Crystal  Space group  Functional  N(E) within ~0.4 eV of EF [states/eV per atom]
monoclinic HgLi4Hf  #12  AM05  0.565